First-principles data

Crystal; Symmetry; Functional; Remark; Result
cubic Tb3Se4; I-43d, #220; DFT (r2SCAN); -; "average Tb Bader charge 1.78 e; average Se Bader charge -1.33 e"
orthorhombic CaYCu4; Imm2, #44; DFT (r2SCAN); -; "Ca 3d PDOS at E_F (states/eV/Ca atom) 0.43; Y 4d PDOS at E_F (states/eV/Y atom) 1.03; Cu 3d PDOS at E_F (states/eV/Cu atom) 0.070"
Pd3Cu2Zn4; C2/m; DFT (r2SCAN); -; "ω_p 7.19 eV; RMS Fermi velocity 9.92 ×10⁵ m/s; ρ·λ 9.74 ×10⁻¹⁶ Ω m²; ħω_p,min 6.35 eV; Drude plasma energy (maximum over directions) 7.97 eV; resistivity scaling figure of merit ρλ for the best axis 8.14 ×10⁻¹⁶ Ω m²"
cubic Zn3NF3; Pm-3m, #221; DFT (r2SCAN); -; E_f -1.7 eV per atom
triclinic C9H19Cl2N3O5Pt; P-1, #2; r²SCAN+rVV10; -; computed direct gap E_g,dir with spin-orbit coupling included 2.85 eV
trigonal Mn2Co4Zn3; P-3m1, #164; DFT (r2SCAN); -; "real permittivity ε′ at 633 nm 0.92; ε_2 at 633 nm 15"
trigonal Eu2O2S; P-3m1, #164; DFT (r2SCAN); -; "logarithmic derivative of the magnetic moment with respect to volume 0.18; bulk modulus of elasticity 103 GPa"
TlEuPS4; Pnma; r²SCAN+rVV10; -; "band gap pressure coefficient -43.6 meV/GPa; computed V(dE_g/dV) 1.23 eV; computed V(∂E_g^dir/∂V) 1.25 eV; logarithmic derivative of the magnetic moment with respect to volume 0.04; bulk modulus of elasticity 28.1 GPa"
Zr6Zn23C; Fm-3m; DFT (r2SCAN); metallic, and in good metals electrons carry most of the heat; "K/G 2.04; longitudinal wave velocity 5.04 km/s; transverse elastic wave velocity v_t 2.74 km/s; average acoustic velocity 3.06 km/s; Debye temp. 370 K; amorphous limit of the lattice thermal conductivity 0.96 W m⁻¹ K⁻¹"
tetragonal Ag4SiTe5; I4, #79; r²SCAN+rVV10; -; stiffness matrix element C16 -14.4 GPa
orthorhombic NaEu2Se3; Immm, #71; r²SCAN+rVV10; -; "shortest Eu–Se distance 2.96 Å; shortest Na–Se distance 2.98 Å"
orthorhombic LaMg7Zn5; Imm2, #44; DFT (r2SCAN); -; "imaginary part of the interband dielectric function at 3 eV 10; imaginary part of the interband dielectric function at 5 eV 2.8"
ZrRuPt2; P4/mmm; DFT (r2SCAN); -; "σ_abs/V for a small spherical nanoparticle in water at λ = 400–700 nm 8.2 μm²/μm³; σ_abs/V for a small spherical nanoparticle in water at λ = 700–1350 nm 4.7 μm²/μm³"
triclinic In3Ga4Sn2; P-1, #2; DFT (r2SCAN); -; "real permittivity ε′ at 633 nm -31; ε_2 at 633 nm 27"
tetragonal VRu2Rh; P4/mmm, #123; DFT (r2SCAN); -; "imaginary part of the interband dielectric function at 0.5 eV 99; imaginary part of the interband dielectric function at 0.75 eV 69; imaginary part of the interband dielectric function at 1 eV 64; imaginary part of the interband dielectric function at 1.25 eV 58; imaginary part of the interband dielectric function at 1.5 eV 49; imaginary part of the interband dielectric function at 2 eV 52"
monoclinic Ca6Ge2N; P21/c, #14; DFT (r2SCAN); -; "principal EFG component V_zz at the Ge site 4.04 ×10²¹ V/m²; asymmetry parameter η of the Ge EFG tensor 0.80; magnitude of C_Q(Ge) 19.2 MHz; highest NQR transition frequency for Ge 3.02 MHz; principal EFG component V_zz at the N site -0.58 ×10²¹ V/m²; asymmetry parameter η of the N EFG tensor 0.78"